Task: estimate the rVV10 result for Ge3SeSn2Te4 (R3m, #160) (remark: without LO-TO splitting).
Answer: highest zone-center phonon frequency 163 cm-1

Q: What does DFT (r2SCAN) give for CdSn8Zn3 (Pm-3m, #221) (remark: doubtful: differences from other cells or methods may come from unequal k-meshes, smearings or other settings; without LO-TO splitting)?
A: The highest zone-center phonon frequency is 142 cm-1.

Q: What does GFN1-xTB (tight binding) give for Al4As5Ga4P3 (Cm, #8) (remark: without LO-TO splitting)?
A: The highest zone-center phonon frequency is 394 cm-1.

Q: What does rVV10 give for LiTcCl6 (C2/m) (remark: without LO-TO splitting)?
A: The highest zone-center phonon frequency is 350 cm-1.